Simulation summary

## tetragonal La4RhPd (P4/mcc)
r2SCAN meta-GGA results
average atomic basin volume of lanthanum from Bader analysis: 29.1 Å^3
average atomic basin volume of rhodium from Bader analysis: 27.7 Å^3
average atomic basin volume of palladium from Bader analysis: 28.7 Å^3

## orthorhombic Nb5Pd (Cmmm)
r2SCAN meta-GGA results
average atomic basin volume of niobium from Bader analysis: 16.9 Å^3
average atomic basin volume of palladium from Bader analysis: 20.0 Å^3

## tetragonal Pu5Ga3 (I4/mcm)
r2SCAN meta-GGA results
average atomic basin volume of plutonium from Bader analysis: 24.0 Å^3
average atomic basin volume of gallium from Bader analysis: 23.7 Å^3

## monoclinic InBr2Cl (Cm)
r2SCAN+rVV10 results
average atomic basin volume of indium from Bader analysis: 14.6 Å^3
average atomic basin volume of bromine from Bader analysis: 35.7 Å^3
average atomic basin volume of chlorine from Bader analysis: 31.4 Å^3

## triclinic C16H20N2O2 (P1)
r2SCAN+rVV10 results
average atomic basin volume of carbon from Bader analysis: 8.8 Å^3
average atomic basin volume of hydrogen from Bader analysis: 6.6 Å^3
average atomic basin volume of oxygen from Bader analysis: 17.9 Å^3
average atomic basin volume of nitrogen from Bader analysis: 10.5 Å^3

## rhombohedral RbTl2YI6 (R3)
r2SCAN+rVV10 results
average atomic basin volume of rubidium from Bader analysis: 29.5 Å^3
average atomic basin volume of thallium from Bader analysis: 34.6 Å^3
average atomic basin volume of yttrium from Bader analysis: 16.1 Å^3
average atomic basin volume of iodine from Bader analysis: 54.5 Å^3

## Pd3Bi2Sb2 (C2/m)
r2SCAN meta-GGA results
average atomic basin volume of palladium from Bader analysis: 19.8 Å^3
average atomic basin volume of bismuth from Bader analysis: 25.8 Å^3
average atomic basin volume of antimony from Bader analysis: 26.1 Å^3

## BaCaPdAl (R3m)
r2SCAN+rVV10 results
average atomic basin volume of barium from Bader analysis: 41.0 Å^3
average atomic basin volume of calcium from Bader analysis: 30.5 Å^3
average atomic basin volume of palladium from Bader analysis: 41.0 Å^3
average atomic basin volume of aluminum from Bader analysis: 20.2 Å^3

## LaYSi3 (Cmcm)
r2SCAN meta-GGA results
average atomic basin volume of lanthanum from Bader analysis: 22.1 Å^3
average atomic basin volume of yttrium from Bader analysis: 17.0 Å^3
average atomic basin volume of silicon from Bader analysis: 22.9 Å^3

## cubic TaMnFeGe (F-43m)
r2SCAN meta-GGA results
average atomic basin volume of tantalum from Bader analysis: 13.1 Å^3
average atomic basin volume of manganese from Bader analysis: 11.5 Å^3
average atomic basin volume of iron from Bader analysis: 12.0 Å^3
average atomic basin volume of germanium from Bader analysis: 14.1 Å^3

## tetragonal BaPd4SnAs2 (P4/mmm)
r2SCAN meta-GGA results
average atomic basin volume of barium from Bader analysis: 24.2 Å^3
average atomic basin volume of palladium from Bader analysis: 19.9 Å^3
average atomic basin volume of tin from Bader analysis: 17.5 Å^3
average atomic basin volume of arsenic from Bader analysis: 21.3 Å^3

## tetragonal ScPd2Cu (P4/mmm)
r2SCAN meta-GGA results
average atomic basin volume of scandium from Bader analysis: 9.7 Å^3
average atomic basin volume of palladium from Bader analysis: 18.3 Å^3
average atomic basin volume of copper from Bader analysis: 13.4 Å^3

## CH5ClNO3PZn (P21/c)
r2SCAN+rVV10 results
average atomic basin volume of chlorine from Bader analysis: 32.5 Å^3

## monoclinic Ag2CdSiSe3S (Cm)
r2SCAN+rVV10 results
average atomic basin volume of silver from Bader analysis: 22.7 Å^3
average atomic basin volume of cadmium from Bader analysis: 21.6 Å^3
average atomic basin volume of silicon from Bader analysis: 8.0 Å^3
average atomic basin volume of selenium from Bader analysis: 31.0 Å^3
average atomic basin volume of sulfur from Bader analysis: 26.7 Å^3

## triclinic C14H9CuN6S (P-1)
r2SCAN+rVV10 results
average atomic basin volume of copper from Bader analysis: 13.4 Å^3
average atomic basin volume of carbon from Bader analysis: 9.4 Å^3
average atomic basin volume of nitrogen from Bader analysis: 15.6 Å^3
average atomic basin volume of hydrogen from Bader analysis: 6.0 Å^3
average atomic basin volume of sulfur from Bader analysis: 25.6 Å^3

## NiAs-type cobalt monoarsenide
r2SCAN meta-GGA results
average atomic basin volume of cobalt from Bader analysis: 10.6 Å^3
average atomic basin volume of arsenic from Bader analysis: 16.5 Å^3